Computed values

| Compound | Space group | Case | Functional | Result |
|---|---|---|---|---|
| MnSr3N3 | P6_3/m | (0001) slab, film thickness 13.0 Å | vdW-DF | density of states within about 0.2 eV of the Fermi level 0.412 states/eV per atom; spin polarisation near the Fermi level 75.45 %; largest spin moment on one atom 1.201 μB |
| CsIF6 (cesium hexafluoroiodate(V)) | R-3 | (11-20) slab, film thickness 12.2 Å | HLE16 | calculated smallest direct gap 4.265 eV |